Calculated properties

r2SCAN+rVV10 predicts that ZrO2:(La,Cl) in the polar Pca2₁ phase, 6.25% cation-site La and 3.12% anion-site Cl (fully relaxed, single Zr30La2O62Cl2 SQS) has a La effective coordination number of 6.9, an average bond length l_av of La of 2.416 Å, a Zr effective coordination number of 6.6, an average bond length l_av of Zr of 2.151 Å, an O effective coordination number of 3.3 and an average bond length l_av of O of 2.155 Å.
r2SCAN+rVV10 gives vacancy-compensated P42/nmc HfO2 with 12.5 cation% La and 3.12% of the O sites empty (dopants filling adjacent cation layers in sequence, layer normal along c of the polar phase) (unstrained Hf28La4O62 supercell) (remark: the tetragonal cell is distorted, and is tetragonal only on average; the atoms moved further after the cell was relaxed, which leaves some stress) a La effective coordination number of 7.3, an average bond length l_av of La of 2.437 Å, a Hf effective coordination number of 6.6, an average bond length l_av of Hf of 2.134 Å, an O effective coordination number of 3.3 and an average bond length l_av of O of 2.148 Å.
r2SCAN+rVV10 gives orthorhombic Pca2_1 HfO2 with La and Y on 3.12% and 3.12% of the cation sites and compensating V_O on 1.56% of the O sites (fully relaxed, single Hf30LaYO63 SQS) a La effective coordination number of 6.3, an average bond length l_av of La of 2.398 Å, a Hf effective coordination number of 6.7, an average bond length l_av of Hf of 2.129 Å, an Y effective coordination number of 6.8 and an average bond length l_av of Y of 2.263 Å.
r2SCAN+rVV10 predicts that Hf0.25Zr0.75O2 in the tetragonal P42/nmc structure with La replacing 12.5% of the cations, charge-balanced by vacancies on 3.12% of the O sites (fully relaxed, single Zr21Hf7La4O62 SQS) (remark: the tetragonal cell is distorted, and is tetragonal only on average) has a La effective coordination number of 7.7, an average bond length l_av of La of 2.444 Å, a Zr effective coordination number of 6.7, an average bond length l_av of Zr of 2.155 Å, a Hf effective coordination number of 6.6 and an average bond length l_av of Hf of 2.134 Å.
r2SCAN+rVV10 predicts that La-substituted polar orthorhombic Hf0.5Zr0.5O2 with La on 12.5% of cation sites and 3.12% of the O sites vacant to compensate it (coherent with the (111) plane of the polar phase at +2% biaxial strain, in its own most stable orientation, one SQS supercell (Hf14Zr14La4O62)) (remark: the best-oriented polar phase is strongly distorted) has a La effective coordination number of 7.4, an average bond length l_av of La of 2.458 Å, a Hf effective coordination number of 6.6, an average bond length l_av of Hf of 2.146 Å, a Zr effective coordination number of 6.1 and an average bond length l_av of Zr of 2.133 Å.
r2SCAN+rVV10 gives antipolar orthorhombic (Pbca) HfO2 with La on 6.25% of the cation sites and V on 6.25% of the cation sites (stress-free, one quasi-random Hf28La2V2O64 cell) a La effective coordination number of 6.9, an average bond length l_av of La of 2.372 Å, a Hf effective coordination number of 6.7, an average bond length l_av of Hf of 2.133 Å, a V effective coordination number of 5.1 and an average bond length l_av of V of 1.908 Å.